formula; symmetry; case; method; remark; result
(001) IrBiO4 surface; P21/c, No. 14; 11.0 Å film; DFT-HSE06; -; theoretical band gap 0.0 eV
Ni3AuZn2; P4/mmm; (110) surface, 4.0 Å film; DFT-PBEsol; -; E_surf 1.6 J/m²
SrAgZnSi2; I-4m2, No. 119; -; DFT-r2SCAN; -; "unit-cell parameter a 4.318 Å; cell parameter along the c axis 10.49 Å; crystal density 5.382 g/cm³; average nearest-neighbor distance ⟨d_NN⟩ 2.640 Å; minimum interatomic distance 2.367 Å"
CdZn3Se3Te; P3m1, No. 156; -; DFT-HSE06; -; electron effective mass m* 0.12 m₀
La3RuTe; C2/m, No. 12; I-on-Te substitution (ITe), 1 in 6; DFT-r2SCAN; doubtful: the cells may differ in a second way, such as a distortion that only some of them made, so their differences needn't come from the stated change; N(E) within ~0.4 eV of E_F 0.692 states/eV per atom
CsYIn2Cl6; R3, No. 146; Zn-on-In substitution (ZnIn) (site 2 of 2), 1 in 6; DFT-HSE06; doubtful; theoretical largest spacing between adjacent energy levels near the Fermi level 1.143 eV
WSnS2Se2; -; Te substituting for Se (2-fold site) in a sheet, 25% Te; DFT-PBEsol; doubtful; work function Φ 5.5 eV
WSTe; -; Bi-on-Te substitution (BiTe) in a sheet, 1 in 12; TM; doubtful; ionization potential 4.8 eV